PBEsol run on CaNiZnSi2 (I-4m2) finished: lowest optical phonon at the zone centre (negative if imaginary) = 110.8 cm⁻¹
PET-OMat-S (machine-learned potential) run on RbSrMgIn (F-43m) finished: lowest optical phonon at the zone centre (negative if imaginary) = 41.25 cm⁻¹